We ran rev-vdW-DF2 on triclinic Zr3S2Te2Se2 [P1] (P1 order with 60% unlike pairs) and found that its formation energy from the elements is -1.31 eV/atom. When triclinic C9H5N [P-1] (-1.5% biaxial strain in the (010) plane) is calculated with r2SCAN+D3(BJ) (remark: doubtful), the direction-averaged hole mass mh (harmonic mean) is 3.327 m_0. We ran r2SCAN+SOC on tetragonal Fe6GaIn [P4/mmm] and found that its near-Fermi-level density of states (DOS, window half-width ≈ 0.2 eV) is 0.546 states/eV per atom, its largest atomic spin magnetic moment is 2.675 Bohr magnetons and its highest atom-resolved orbital moment mL in absolute value is 0.055 Bohr magnetons. When tetragonal La2FeIr4Sn3 [P-4m2] (on the lattice of La2FeIr4Ge3) is calculated with r2SCAN meta-GGA, the near-Fermi-level density of states (DOS, window half-width ≈ 0.2 eV) is 0.571 states/eV per atom, the spin polarisation near the Fermi level is -23.62 %, the Voigt–Reuss–Hill shear modulus is 48.18 GPa, the Young's modulus (Voigt–Reuss–Hill average) is 135.6 GPa, the elastic stiffness constant C11 is 288.1 GPa and the elastic stiffness constant C12 is 198.1 GPa. We ran DFT (PBEsol) on tetragonal GdNiP2 [P4/nmm] and found that its formation energy from the elements is -1.08 eV/atom. When orthorhombic K2PdF3Cl [Amm2] is calculated with DFT-LDA (remark: doubtful), the direction-averaged hole mass mh (harmonic mean) is 1.342 m_0. We ran r2SCAN meta-GGA on trigonal BaSrMn4O8 [P-31m] and found that its formation energy from the elements is -2.28 eV/atom. We ran DFT (PBEsol) on hexagonal CsAcSe2 [P63/mmc] (on the lattice of CsAcTe2) and found that its elastic stiffness constant C33 is 25.01 GPa, its elastic stiffness constant C44 is 4.80 GPa, its Voigt-Reuss-Hill Poisson ratio ν_VRH is 0.193, its polycrystalline longitudinal sound velocity is 2.271 km/s, its aggregate shear-wave velocity VS is 1.401 km/s and its Debye temperature derived from elastic moduli is 130.0 K. When CsKI2O6 [Pm] (+1.5% biaxial strain in the (001) plane, other dimensions held) is calculated with MACE-MPA-0+D3(BJ) (machine-learned potential), the strain energy per atom is 1.770 meV per atom and the mean in-plane stress σ∥ (positive = tensile) is 0.931 GPa. We ran SOGGA on ScFeSb [P63mc] (spins alternating (11-20) planes) and found that its cell volume per atom is 17.6 Å³/atom. We ran DFT (PBEsol) on cubic NaCa4Ta3O12 [Im-3m] and found that its effective mass of electrons is 0.68 m_0. When orthorhombic RuNiCo6 [Pmm2] is calculated with r2SCAN meta-GGA (remark: doubtful: it includes the strain energy of another functional's geometry), the formation energy from the elements is 0.07 eV/atom.